| Compound | Space group | System | Method | Remark | Result |
|---|---|---|---|---|---|
| amorphous SiO₂ with 4.1 OH/nm² | - | reaction MoOF4 → MoOF3* + F* at a full inhibitor layer of (dimethylamino)trimethylsilane (bound by SiMe3(NMe2) + H* → SiC3H9* + C2H7N; 2.8 per nm²), less one molecule per cell,, 10 Pa gas pressure, 1.45 nm² cell | transition-state theory on r2SCAN+rVV10 | not checked against measurements; an unconfirmed saddle; one patch of a glass that a learned potential made; the slab has a lower form; with estimated vibrations | log10 of the prefactor of the reaction from the adsorbed state in s⁻¹ (400 °C) 12.4; log10 of the rate constant of the reaction from the adsorbed state in s⁻¹ (400 °C) 5.6 |
| H-terminated Si(111) (one H per surface Si atom) | - | etch step (*Si)3Si• + CH3Cl(g) → (*Si)3SiCl + CH3(g) (the dangling bond taking Cl from CH3Cl), 1.15 nm² surface cell | HSE06-D3(BJ)//r2SCAN+rVV10 with a ωB97M-V cluster correction | r2SCAN+rVV10 missed its lab check on barriers; semilocal DFT tends to lower or remove radicals' barriers | activation barrier (from the adsorbed state) 0.58 eV; transition-state energy (relative to the separated reactants) 0.34 eV; reverse barrier (from the adsorbed products) 0.97 eV; overall barrier (largest rise from any state to a later one, desorption included) 0.58 eV |
| amorphous InGaZnO4 of low density (4.75 g/cm³) | - | O atom (bonded to 2 Ga and 1 Zn; 2.67 Å from the defect) at interstitial H (charge -1; as a hydroxyl; nearest metals Ga at 2.3 Å, Zn at 2.5 Å, Ga at 2.7 Å, Ga at 2.8 Å and Zn at 3.0 Å) | HSE06 on r2SCAN geometries | such values missed their lab check; a learned potential made the glass; it may ionize in a larger cell; metals trap two of the electrons, and in HSE06 such forms are almost never as stable as charge +1; includes a lasting rearrangement of the glass | quadrupole coupling C_Q of ¹⁷O 5.04 MHz |
| HZO | Pc, #7 | nearest-neighbor Oᵢ–Oᵢ pair, atomically ordered alloy, global-minimum geometry for each charge state q | DD-r2SCAN | not checked against measurements | lowest principal value of the elastic dipole (positive if it expands the crystal) (charge 0) 11.5 eV; middle principal value of the elastic dipole (positive if it expands the crystal) (charge 0) 12.0 eV; highest principal value of the elastic dipole (positive if it expands the crystal) (charge 0) 26.5 eV |
| the bcc Mo(110) / 7 atomic planes of N-terminated rock-salt TiN(111) / fcc Cu(111) junction | - | listed from the bottom up, matched at 10:9:12 surface cells, strained by up to 1.9%, each crystal's close-packed rows turned from the last one's by 0° then 29° | PBEsol + Landauer transport | the same calculation in r2SCAN missed its lab check on sharp joins of pure metals; an idealized interface | specific resistance 4.75 fΩ m²; mean electron reflection probability (incident from the lower Mo) 85.3 %; mean electron reflection probability (incident from the upper Cu) 84.0 %; Landauer conductance per area 0.1784 ×10¹⁵ S/m² |
| hydroxylated m-HfO₂(1̄11) [2.3 terminal + 2.3 bridging OH nm⁻², 4.6 OH nm⁻² → Br] | - | 1.31 nm² surface cell | r2SCAN+rVV10 | - | number of broken back bonds in the cell 0.0 |
| In-O bond breaking by acid hydrolysis (H₃O⁺, aqueous) in the In(OH)F(H₂O)-OIn(OH)₂(H₂O) cluster model of In₂O₃ | - | hydrolysis in 1 M etchant with 3 extra explicit solvent waters | r2SCAN-D4/SMD//B3LYP-D4 | this method missed its lab check; includes the metal's uptake of water; the metal may hold too few waters; forms with a further bridge, which can be much lower, were left out | Gibbs energy of the reactant complex relative to the separated reactants (25 °C) -84.4 kJ/mol; Gibbs energy of the transition state relative to the separated reactants (In-O breaks, 25 °C) -33.0 kJ/mol; Gibbs energy of the product complex relative to the separated reactants (25 °C) -49.5 kJ/mol |
| zinc-blende GaP | F-43m | H on P's site | HSE | - | distance from the H atom to its nearest neighbour, Ga (charge -2) 1.62 Å; displacement of the H atom from the lattice site (charge -2) 1.10 Å |
| Σ39 (752)[-111] symmetric tilt grain boundary in bcc Ta | - | - | r²SCAN | this method missed its lab check | grain boundary energy 1.352 J/m²; excess volume per area 0.10 Å |
| fragmentation of gaseous SnCl(OH)₃ into SnCl(OH)₂ and OH⁻ upon electron capture | - | - | B2GP-PLYP-D3(BJ)//ωB97X-D3(BJ) | not checked against measurements | thermochemical threshold energy at 0 K 1.93 eV |
| O at the Σ3 (112)[1-10] symmetric tilt grain boundary in fcc Ir | - | one solute atom per 0.72 nm² | GGA-PBEsol | only its sign in r2SCAN was checked against measurements | Rice-Wang change in the work of separation per solute atom (negative if embrittling) (solute at its most stable site on either fracture surface) -3.88 eV |
| aqueous conversion of [Ni(HO2)3(H2O)3]⁻ (octahedral, triplet, ligand bound by 3 O, protonated at O ×3) to [Ni(HO2)3(H2O)2]⁻ (square pyramidal, triplet, ligand bound by 3 O, protonated at O ×3) | - | balanced by liquid water; ligand, in any protonation state: peroxide | r2SCAN-D4/SMD//B3LYP-D4 with no outer waters | not checked against measurements | standard Gibbs energy change at 25 °C 16.6 kJ/mol |
| one Nb atom on free-standing graphene with a divacancy whose 4 rim atoms are replaced by O | - | - | r2SCAN+rVV10 | this method missed its lab check | energy relative to the free atom (at the transition state for passing through) -3.02 eV; energy relative to bulk Nb (at the transition state for passing through) 3.74 eV; energy relative to an adatom on the pristine sheet (at the transition state for passing through) -1.78 eV |
| surface reaction NH_ad → H_ad + N_ad on Mo(110) in the presence of 12.5 coadsorbed NH per nm² | - | surface cell area 1.12 nm² | harmonic transition-state theory on r2SCAN+rVV10//rev-vdW-DF2 | the same calculation in rev-vdW-DF2 missed its lab check on clean surfaces' barriers; the layer rearranges into a higher form than its reference, and a lower one may exist | log10 of the forward rate constant in s⁻¹ (200 °C) -0.3; log10 of the forward rate constant in s⁻¹ (300 °C) 2.1; log10 of the forward rate constant in s⁻¹ (400 °C) 3.8 |
| (2×1)-reconstructed Ge(100) surface with each dimer capped by one OH and one H and all OH on the same side of the row | - | band of the rock of CH2 bonded to C and N (mixed with the rock of CH3 bonded to C; rock of CH3 bonded to N; the higher in wavenumber of 2 such; 2 modes per cell) at the reacting site after the step O-H* + Hf(NEtMe)4 → O-Hf(NEtMe)3* + HNEtMe, cell area 1.3 nm² | r2SCAN+rVV10 | the product may have lower forms | harmonic wavenumber of the band's lowest mode 1159 cm-1; harmonic wavenumber of the band's highest mode 1164 cm-1 |
| gaseous RuMe(CO)2 | - | name: dicarbonyl(methyl)ruthenium | binary-encounter-Bethe (BEB) theory on Hartree-Fock orbitals with an ωB97M-V threshold | not checked against measurements; Hartree-Fock's electronic state may differ from DFT's | total electron-impact ionization cross section at 10 eV 0.118 Å²; total electron-impact ionization cross section at 12 eV 0.710 Å²; total electron-impact ionization cross section at 15 eV 1.96 Å²; total electron-impact ionization cross section at 20 eV 4.44 Å²; total electron-impact ionization cross section at 30 eV 8.61 Å²; total electron-impact ionization cross section at 50 eV 12.3 Å² |
| gaseous Al(SH)3⁺ | - | doublet, cation of: tris(sulfanyl)aluminium | ωB97X-D3(BJ) | - | zero-point energy 0.795 eV; lowest harmonic wavenumber 105 cm-1; highest harmonic wavenumber 2716 cm-1 |
| amorphous oxide with a metal composition of In:Ga:Zn = 1:3:6 | - | O atom (bonded to 1 In, 2 Ga and 1 Zn at 1.84 to 2.36 Å), defect-free, melt-quenched sample 2 | LAK on r2SCAN geometries | such values missed their lab check; a learned potential made the glass | quadrupole coupling C_Q of ¹⁷O 3.27 MHz |
| hydroxylated α-Al₂O₃(0001) (15.3 bridging OH per nm²) with adsorbed TiF₄ | - | non-dissociative adsorption, θ = 0.73 nm⁻² | r2SCAN+rVV10 | - | shortest bond from adsorbate Ti to surface O 1.96 Å; shortest hydrogen bond (O-H···F, from the surface's H to the acceptor) 1.76 Å; largest change in Ti-F bond length on adsorption 0.116 Å |
| the product complex of the gas-phase silylation Rh(cod)Cp + SiH4 → Rh(SiH3)(cod) + CpH | - | singlet; cod: 1,5-cyclooctadiene | r2SCAN-D4//ωB97X-D3(BJ) | not checked against measurements | enthalpy at 298 K relative to the separated reactants 31.0 kJ/mol |
| HfO₂ (polar orthorhombic Pca2₁) doped with Ba on 3.12% of the cation sublattice and charge-balanced by vacancies on 1.56% of O sites | - | (001) film with εxx = εyy = -1% in the film plane, one Hf₃₁BaO₆₃ SQS supercell, all polar units switched together via the tetragonal phase | r²SCAN | the same calculation in r2SCAN+rVV10 missed its lab check; real films switch at far lower fields | intrinsic coercive field from the path's steepest slope (forward) 17.1 MV/cm; intrinsic coercive field from the path's steepest slope (backward) 9.4 MV/cm |
| fluorite-type purple gold | - | r2SCAN lattice parameters and atomic positions | HSE06 + Boltzmann transport with a constant mean free path | not checked against measurements | transverse orbital magnetoresistance Δρ/ρ (averaged over three axes, with field times mean free path at 100 T nm) 0.75 %; transverse orbital magnetoresistance Δρ/ρ (averaged over three axes, with field times mean free path at 1000 T nm) 21 %; longitudinal orbital magnetoresistance Δρ/ρ (averaged over three axes, with field times mean free path at 100 T nm) 0.73 %; longitudinal orbital magnetoresistance Δρ/ρ (averaged over three axes, with field times mean free path at 1000 T nm) 17 % |
| hexagonal SiC (4H, P6₃mc) with 1.3×10²¹ In atoms/cm³ occupying 2.78% of the Si positions | - | dopants: neutral and periodic, site: hexagonal, neighbors: 4 C, lattice: undoped r2SCAN, site symmetry: 3m, SOC: off | HSE06 on r2SCAN geometries | not checked against measurements; another form is close in energy, and other methods may prefer it; its carriers are neither clearly free nor bound; the valence band edge is ill-defined | theoretical mean energy of the minority-spin impurity band in the gap (above the valence band edge) 0.51 eV; theoretical bottom of the minority-spin impurity band in the gap (above the valence band edge) 0.47 eV; theoretical top of the minority-spin impurity band in the gap (above the valence band edge) 0.67 eV; filling of the minority-spin impurity band in the gap 25 %; share on In of the minority-spin impurity band in the gap 15 %; share on In's neighbors of the minority-spin impurity band in the gap 36 % |
| amorphous TiO₂ with 4.1 OH/nm² | - | full inhibitor layer of bis(dimethylamino)dimethylsilane (bound by SiMe2(NMe2)2 + H* → SiC4H12N* + C2H7N), surface cell area 1.46 nm², 2.0 molecules nm⁻² | optB88-vdW//r2SCAN+rVV10 | r2SCAN+rVV10 missed its lab check on layers' densities and losses; one patch of a glass that a learned potential made | mean reaction energy per molecule -1.41 eV; reaction energy of putting back the most weakly held molecule -1.25 eV |